Calculated properties

- reaction AlH3(N(CH3)3)* → AlH2(N(CH3)3)* + H* on Al-terminated θ-CuAl2(001) precovered with 15.7 Al per nm², 1.46 nm² cell: harmonic transition-state theory on RPBE//rev-vdW-DF2 (remark: may be too fast, as any rise to the separated fragments isn't counted) log10 of the forward rate constant in s⁻¹ (200 °C) 10.3, log10 of the forward rate constant in s⁻¹ (300 °C) 10.8, log10 of the forward rate constant in s⁻¹ (400 °C) 11.1, log10 of the reaction probability per collision from the gas (300 °C) -3.1
- CH₂C(O)N* → CH₂* + NCO* on Cu(111): harmonic transition-state theory on optB88-vdW//rev-vdW-DF2 (remark: the same calculation in rev-vdW-DF2 missed its lab check on barriers) log10 of the forward rate constant in s⁻¹ (200 °C) 6.1, log10 of the forward rate constant in s⁻¹ (300 °C) 7.5, log10 of the forward rate constant in s⁻¹ (400 °C) 8.5, log10 of the backward rate constant in s⁻¹ (300 °C, per site at unit coverages) 2.8
- Co(C₂H₄)Cl* → CoCl* + C₂H₄* on Co(0001): harmonic transition-state theory on optB88-vdW//rev-vdW-DF2 (remark: the same calculation in rev-vdW-DF2 missed its lab check on barriers) log10 of the forward rate constant in s⁻¹ (200 °C) 9.5, log10 of the forward rate constant in s⁻¹ (300 °C) 10.1, log10 of the forward rate constant in s⁻¹ (400 °C) 10.5, log10 of the backward rate constant in s⁻¹ (300 °C, per site at unit coverages) 11.7
- formation of surface-bound cyclopentadiene and H* from cyclo[CH₂CH₂CHCHCH]* on CoAl(110) terminated by both aluminum and cobalt: harmonic transition-state theory on RPBE//rev-vdW-DF2 log10 of the forward rate constant in s⁻¹ (200 °C) 7.8, log10 of the forward rate constant in s⁻¹ (300 °C) 8.5, log10 of the forward rate constant in s⁻¹ (400 °C) 9.1, log10 of the backward rate constant in s⁻¹ (300 °C, per site at unit coverages) 3.3
- AlH(CH₃)₂I(ads) + TiI₃(ads) → Ti(CH₃)I₃(ads) + AlH(CH₃)I(ads) on Al-terminated γ-TiAl(110): harmonic transition-state theory on rev-vdW-DF2 (remark: this method missed its lab check on barriers; an adsorbate has partly split; only an estimate, as no saddle converged) log10 of the forward rate constant in s⁻¹ (200 °C, per site at unit coverages) 10.0, log10 of the forward rate constant in s⁻¹ (300 °C, per site at unit coverages) 10.4, log10 of the forward rate constant in s⁻¹ (400 °C, per site at unit coverages) 10.7
- the reaction CH3CH2I* → C2H5* + I* on Rh(111): harmonic transition-state theory on RPBE//rev-vdW-DF2 log10 of the forward rate constant in s⁻¹ (200 °C) 8.0, log10 of the forward rate constant in s⁻¹ (300 °C) 8.9, log10 of the forward rate constant in s⁻¹ (400 °C) 9.5, log10 of the backward rate constant in s⁻¹ (300 °C, per site at unit coverages) -0.2, log10 of the reaction probability per collision from the gas (300 °C) -4.9
- cyclo[C(CHCH₂)CHCHCHCH](ads) + O(ads) → cyclo[C(CHCH)CHCHCHCH](ads) + OH(ads) on Mo(110): harmonic transition-state theory on optB88-vdW//rev-vdW-DF2 (remark: the same calculation in rev-vdW-DF2 missed its lab check on barriers) log10 of the forward rate constant in s⁻¹ (200 °C, per site at unit coverages) -0.8, log10 of the forward rate constant in s⁻¹ (300 °C, per site at unit coverages) 1.6, log10 of the forward rate constant in s⁻¹ (400 °C, per site at unit coverages) 3.3, log10 of the backward rate constant in s⁻¹ (300 °C, per site at unit coverages) 8.1
- Ir(PF₃)(a) → Ir(a) + PF₃(a) on the (111) face of iridium: harmonic transition-state theory on optB88-vdW//rev-vdW-DF2 (remark: the same calculation in rev-vdW-DF2 missed its lab check on barriers) log10 of the forward rate constant in s⁻¹ (200 °C) 6.3, log10 of the forward rate constant in s⁻¹ (300 °C) 7.3, log10 of the forward rate constant in s⁻¹ (400 °C) 8.1, log10 of the backward rate constant in s⁻¹ (300 °C, per site at unit coverages) 7.4
- reaction (Cp)* → cyclo[CCHCHCHCH]* + H* on Si-terminated tetragonal MoSi2(112): harmonic transition-state theory on r2SCAN+rVV10//rev-vdW-DF2 (remark: the same calculation in rev-vdW-DF2 missed its lab check on barriers; the surface itself rearranges) log10 of the forward rate constant in s⁻¹ (200 °C) -1.1, log10 of the forward rate constant in s⁻¹ (300 °C) 1.6, log10 of the forward rate constant in s⁻¹ (400 °C) 3.5
- reaction cyclo[CH(Si)CHCHCHCH]* → (Cp)* + Si* on Ni/Si-terminated NiSi(111): harmonic transition-state theory on rev-vdW-DF2 (remark: this method missed its lab check on barriers) log10 of the forward rate constant in s⁻¹ (200 °C) 10.1, log10 of the forward rate constant in s⁻¹ (300 °C) 10.8, log10 of the forward rate constant in s⁻¹ (400 °C) 11.3, log10 of the backward rate constant in s⁻¹ (300 °C, per site at unit coverages) 5.6
- reaction Ru(CO)4* → Ru(CO)3* + CO* on Al-terminated RuAl(100) precovered with 3.7 C2H5 per nm², 1.07 nm² cell: harmonic transition-state theory on optB88-vdW//rev-vdW-DF2 (remark: the same calculation in rev-vdW-DF2 missed its lab check on clean surfaces' barriers; it may split as it lands; the layer rearranges into a higher form than its reference, and a lower one may exist; may be too fast, as any rise to the separated fragments isn't counted) log10 of the forward rate constant in s⁻¹ (200 °C) 11.4, log10 of the forward rate constant in s⁻¹ (300 °C) 11.6, log10 of the forward rate constant in s⁻¹ (400 °C) 11.7
- splitting of SiClOH* into OH* and SiCl* on the tetragonal WSi₂(112) surface with silicon as the outermost layer: harmonic transition-state theory on rev-vdW-DF2 (remark: this method missed its lab check on barriers) log10 of the forward rate constant in s⁻¹ (200 °C) 8.3, log10 of the forward rate constant in s⁻¹ (300 °C) 9.0, log10 of the forward rate constant in s⁻¹ (400 °C) 9.5
- CH₃I* → CH₃* + I* on Ru/Si-terminated RuSi(110) with the CsCl structure: harmonic transition-state theory on r2SCAN+rVV10//rev-vdW-DF2 (remark: the same calculation in rev-vdW-DF2 missed its lab check on barriers) log10 of the forward rate constant in s⁻¹ (200 °C) 2.8, log10 of the forward rate constant in s⁻¹ (300 °C) 4.5, log10 of the forward rate constant in s⁻¹ (400 °C) 5.7, log10 of the backward rate constant in s⁻¹ (300 °C, per site at unit coverages) -3.0, log10 of the reaction probability per collision from the gas (300 °C) -3.0
- *AlH₃Cl → *AlH₃ + *Cl on Al₃Ta(110) (Al-terminated): harmonic transition-state theory on rev-vdW-DF2 (remark: this method missed its lab check on barriers) log10 of the forward rate constant in s⁻¹ (200 °C) 11.8, log10 of the forward rate constant in s⁻¹ (300 °C) 12.1, log10 of the forward rate constant in s⁻¹ (400 °C) 12.2, log10 of the backward rate constant in s⁻¹ (300 °C, per site at unit coverages) 11.4
- *SiHF₃ → *SiF₃ + *H on TaSi₂(101̄2) (Si-terminated): harmonic transition-state theory on r2SCAN+rVV10//rev-vdW-DF2 (remark: the same calculation in rev-vdW-DF2 missed its lab check on barriers; no saddle, as the path falls straight to the products) log10 of the forward rate constant in s⁻¹ (200 °C) 13.0, log10 of the forward rate constant in s⁻¹ (300 °C) 13.1, log10 of the forward rate constant in s⁻¹ (400 °C) 13.0, log10 of the backward rate constant in s⁻¹ (300 °C, per site at unit coverages) 7.1, log10 of the reaction probability per collision from the gas (300 °C) -0.3
- reaction Ni(dmap)* + H* → Ni* + Hdmap* on Ni-terminated δ-Ni2Si(100) (axes b < a < c), Hdmap: 1-dimethylamino-2-propanol, dmap: 1-dimethylamino-2-propoxide: harmonic transition-state theory on r2SCAN+rVV10//rev-vdW-DF2 (remark: the same calculation in rev-vdW-DF2 missed its lab check on barriers; the saddle is only one stage's, and another may be higher; DFT didn't follow the whole path) log10 of the forward rate constant in s⁻¹ (200 °C, per site at unit coverages) -0.8, log10 of the forward rate constant in s⁻¹ (300 °C, per site at unit coverages) 1.6, log10 of the forward rate constant in s⁻¹ (400 °C, per site at unit coverages) 3.3, log10 of the backward rate constant in s⁻¹ (300 °C, per site at unit coverages) 5.2
- Al(CH₂CHCH₂)Cl(a) → AlCl(a) + CH₂CHCH₂(a), NiAl(110), Al/Ni termination: harmonic transition-state theory on r2SCAN+rVV10//rev-vdW-DF2 (remark: the same calculation in rev-vdW-DF2 missed its lab check on barriers; the saddle has no imaginary mode on a rigid slab) log10 of the forward rate constant in s⁻¹ (200 °C) 9.9, log10 of the forward rate constant in s⁻¹ (300 °C) 10.2, log10 of the forward rate constant in s⁻¹ (400 °C) 10.4, log10 of the backward rate constant in s⁻¹ (300 °C, per site at unit coverages) 11.5
- the reaction cyclo[C(CH2CH3)(SiI2)CHCHCHCH]* → cyclo[C(CH2CH3)(SiI)CHCHCHCH]* + I* on Si-terminated IrSi(011) (axes b < a < c): harmonic transition-state theory on optB88-vdW//rev-vdW-DF2 (remark: the same calculation in rev-vdW-DF2 missed its lab check on barriers) log10 of the forward rate constant in s⁻¹ (200 °C) 10.9, log10 of the forward rate constant in s⁻¹ (300 °C) 11.1, log10 of the forward rate constant in s⁻¹ (400 °C) 11.3, log10 of the backward rate constant in s⁻¹ (300 °C, per site at unit coverages) 9.8
- the reaction SiH2N(CH3)2* → N(CH3)2* + SiH2* on W(110): harmonic transition-state theory on rev-vdW-DF2 (remark: this method missed its lab check on barriers) log10 of the forward rate constant in s⁻¹ (200 °C) 10.2, log10 of the forward rate constant in s⁻¹ (300 °C) 10.8, log10 of the forward rate constant in s⁻¹ (400 °C) 11.2, log10 of the backward rate constant in s⁻¹ (300 °C, per site at unit coverages) 6.5
- Al(N(CH₃)₂)2* → Al(N(CH₃)₂)* + N(CH₃)₂* on the Al/Rh-terminated RhAl(110) surface: harmonic transition-state theory on rev-vdW-DF2 (remark: this method missed its lab check on barriers) log10 of the forward rate constant in s⁻¹ (200 °C) 6.1, log10 of the forward rate constant in s⁻¹ (300 °C) 7.5, log10 of the forward rate constant in s⁻¹ (400 °C) 8.5, log10 of the backward rate constant in s⁻¹ (300 °C, per site at unit coverages) 9.7
- elementary step C₂H₂* → 2CH* on IrAl(110) (Al/Ir-terminated): harmonic transition-state theory on r2SCAN+rVV10//rev-vdW-DF2 (remark: the same calculation in rev-vdW-DF2 missed its lab check on barriers) log10 of the forward rate constant in s⁻¹ (200 °C) -8.2, log10 of the forward rate constant in s⁻¹ (300 °C) -4.4, log10 of the forward rate constant in s⁻¹ (400 °C) -1.8, log10 of the backward rate constant in s⁻¹ (300 °C, per site at unit coverages) 4.3, log10 of the reaction probability per collision from the gas (300 °C) 0.0
- CHNH* → HCN* + H* step on the Si-terminated PtSi(011) slab (axes b < a < c): harmonic transition-state theory on r2SCAN+rVV10//rev-vdW-DF2 (remark: the same calculation in rev-vdW-DF2 missed its lab check on barriers) log10 of the forward rate constant in s⁻¹ (200 °C) -0.9, log10 of the forward rate constant in s⁻¹ (300 °C) 1.8, log10 of the forward rate constant in s⁻¹ (400 °C) 3.7, log10 of the backward rate constant in s⁻¹ (300 °C, per site at unit coverages) -0.3
- step in which adsorbed MoCl₅ and adsorbed SiH₃ react to give adsorbed MoCl₄ and adsorbed SiH₃Cl on Si-terminated Mo₃Si(110): harmonic transition-state theory on r2SCAN+rVV10//rev-vdW-DF2 (remark: the same calculation in rev-vdW-DF2 missed its lab check on barriers; close to its periodic image, so may depend on the cell's size) log10 of the forward rate constant in s⁻¹ (200 °C, per site at unit coverages) -0.9, log10 of the forward rate constant in s⁻¹ (300 °C, per site at unit coverages) 1.5, log10 of the forward rate constant in s⁻¹ (400 °C, per site at unit coverages) 3.1, log10 of the backward rate constant in s⁻¹ (300 °C, per site at unit coverages) -1.0
- SiBr₂N(CH₃)₂* dissociation to N(CH₃)₂* + SiBr₂* on NbSi₂(101̄2)-Si: harmonic transition-state theory on rev-vdW-DF2 (remark: this method missed its lab check on barriers) log10 of the forward rate constant in s⁻¹ (200 °C) 8.0, log10 of the forward rate constant in s⁻¹ (300 °C) 9.0, log10 of the forward rate constant in s⁻¹ (400 °C) 9.6, log10 of the backward rate constant in s⁻¹ (300 °C, per site at unit coverages) 9.2